Formula  Symmetry  Theory  Result
B4 Ir5 Sc2  Fmmm  r²SCAN  C44 89.5 GPa; C55 94.8 GPa; C66 110 GPa
Ag1 Cd1 Cu1 Ge1 Se4  I-4  r2SCAN+rVV10  C16 -0.9 GPa
Au4 Y1 Zn6  P-6m2  r²SCAN  C11 118 GPa; C12 96.6 GPa; C13 103 GPa; C33 141 GPa; C44 20.0 GPa
Au1 Cr1 Te4  P2/m  r2SCAN+rVV10  C46 -11.8 GPa
Ca3BiP  Pnma  r2SCAN+rVV10  C11 68.7 GPa; C12 25.5 GPa; C13 33.2 GPa; C22 74.1 GPa; C23 25.2 GPa; C33 61.7 GPa
F6 Na2 Pt1  P321  r²SCAN  C11 54.1 GPa; C12 28.2 GPa; C13 29.2 GPa; C33 35.7 GPa; C44 16.6 GPa; C14 -0.3 GPa
SrCa3Hf4O12  Pm  r²SCAN  C11 282 GPa; C12 91.9 GPa; C13 122 GPa; C22 312 GPa; C23 93.7 GPa; C33 309 GPa
Sr2MgZn4Si3  P-4m2  r²SCAN  C11 126 GPa; C12 30.6 GPa; C13 35.8 GPa; C33 127 GPa; C44 52.7 GPa; C66 45.6 GPa
As2 Cu1 O7 Zn1  P21/c  r²SCAN  C44 49.5 GPa; C55 34.8 GPa; C66 48.0 GPa; C15 -34.1 GPa; C25 -17.9 GPa; C35 -17.1 GPa
Cu1 Ni1 Rh1 Ti1  Pmmm  r²SCAN  C11 292 GPa; C12 184 GPa; C13 163 GPa; C22 302 GPa; C23 141 GPa; C33 302 GPa
Co3NiSi4  R3  r²SCAN  C11 407 GPa; C12 157 GPa; C13 152 GPa; C33 408 GPa; C44 110 GPa; C14 -1.9 GPa
Ba2 Cu4 O8 Y1  Cmmm  r²SCAN  C44 18.0 GPa; C55 83.5 GPa; C66 59.2 GPa